Computed values

[DFT-HSE06] ferroelectric orthorhombic hafnia, Ti substitutional on Hf paired with a F substitutional on O, charge +2, spin 1/2, on the O site with 3 Hf at a mean 2.10 Å, about C1 symmetry, nucleus: F with 2 Hf at 2.10 to 2.22 Å and 1 Ti at 2.47 Å, part of the defect, 2.77 Å from the atom with the most spin (remark: the electron may be partly the host's own; in a test radical the isotropic part was over 25% off the all-electron value): principal value of A(¹⁹F) with the smallest magnitude = -6.40 MHz, middle-magnitude ¹⁹F HFC tensor principal component = -10.0 MHz, ¹⁹F principal hyperfine coupling constant (largest in magnitude) = -11.3 MHz, AFC^core(¹⁹F) = 0.66 MHz
[DFT-HSE06] beta-Ga2O3 (C2/m), F on O's site next to Li on Ga's site, charge +2, spin 3/2, on the Ga site with 4 O at a mean 1.84 Å and the O site with 4 Ga at a mean 2.01 Å, about Cs symmetry, nucleus: F with 1 Li at 1.79 Å and 1 Ga at 2.10 Å, part of the defect, 3.24 Å from the atom with the most spin (remark: the ground state is unsure; in a test radical the isotropic part was over 25% off the all-electron value): principal value of A(¹⁹F) with the smallest magnitude = -0.60 MHz, middle-magnitude ¹⁹F HFC tensor principal component = -6.34 MHz, ¹⁹F principal hyperfine coupling constant (largest in magnitude) = -6.56 MHz, AFC^core(¹⁹F) = -0.27 MHz
[DFT-HSE06] alpha-aluminum oxide, Zr substitutional on Al paired with a F substitutional on O, charge -1, spin 1/2, about C1 symmetry, nucleus: F with 1 Al at 1.73 Å and 1 Zr at 2.11 Å, part of the defect, 2.11 Å from the atom with the most spin (remark: in a test radical the isotropic part was over 25% off the all-electron value): principal value of A(¹⁹F) with the smallest magnitude = 2.64 MHz, middle-magnitude ¹⁹F HFC tensor principal component = -17.3 MHz, ¹⁹F principal hyperfine coupling constant (largest in magnitude) = 170 MHz, AFC^core(¹⁹F) = -36.6 MHz
[DFT-HSE06] zircon-type hafnium orthosilicate, N substitutional on O paired with a F substitutional on O, charge -1, spin 1/2, about Cs symmetry, nucleus: F with 2 Hf at 2.04 to 2.29 Å, part of the defect, 2.57 Å from the atom with the most spin (remark: this charge is never the stable one; in a test radical the isotropic part was over 25% off the all-electron value): principal value of A(¹⁹F) with the smallest magnitude = -1.89 MHz, middle-magnitude ¹⁹F HFC tensor principal component = -4.57 MHz, ¹⁹F principal hyperfine coupling constant (largest in magnitude) = -5.40 MHz, AFC^core(¹⁹F) = 0.06 MHz
[DFT-HSE06] cubic yttria (Ia-3, No. 206), Zr substitutional on Y paired with a F substitutional on O, charge -1, spin 1/2, on the Y site with 6 O at a mean 2.28 Å, about C1 symmetry, nucleus: F with 3 Y at 2.27 to 2.38 Å, part of the defect, 2.31 Å from the atom with the most spin (remark: in a test radical the isotropic part was over 25% off the all-electron value): principal value of A(¹⁹F) with the smallest magnitude = 7.61 MHz, middle-magnitude ¹⁹F HFC tensor principal component = 10.0 MHz, ¹⁹F principal hyperfine coupling constant (largest in magnitude) = 14.9 MHz, AFC^core(¹⁹F) = -1.13 MHz
[DFT-HSE06] 4H-silicon carbide (P6_3mc, No. 186), Ge substitutional on Si paired with a F substitutional on C, 4H polytype, charge 0, spin 1/2, on the hexagonal site of Si and the quasi-cubic site of C, about C1 symmetry, nucleus: F with 1 Si at 1.65 Å, part of the defect, 2.27 Å from the atom with the most spin (remark: in a test radical the isotropic part was over 25% off the all-electron value): principal value of A(¹⁹F) with the smallest magnitude = 136 MHz, middle-magnitude ¹⁹F HFC tensor principal component = 137 MHz, ¹⁹F principal hyperfine coupling constant (largest in magnitude) = 181 MHz, AFC^core(¹⁹F) = -6.49 MHz